Calculated properties

compound	system	method	remark	S–T gap E_singlet − E_triplet (without ZPVE) [eV]
gaseous Co(NH2)(cod)	name: amido(1,5-cyclooctadiene)cobalt	B2GP-PLYP-D3(BJ)//ωB97X-D3(BJ)	the singlet is spin-contaminated, so the true gap may differ much; spin-contaminated	0.29
gaseous WCl5(py)⁻	triplet, anion of: pentachloro(pyridine)tungsten	ωB97M-V//ωB97X-D3(BJ)	the singlet is spin-contaminated, so the true gap is probably about twice this	0.33
gaseous MoCl4(thf)2	name: tetrachlorobis(tetrahydrofuran)molybdenum	ωB97M-V//ωB97X-D3(BJ)	the singlet is spin-contaminated, so the true gap is probably about twice this	0.29
gaseous WCl5(NMe3)⁻	triplet, anion of: pentachloro(trimethylamine)tungsten	PBE0-D3(BJ)//ωB97X-D3(BJ)	the singlet is spin-contaminated, so the true gap is probably about twice this	0.35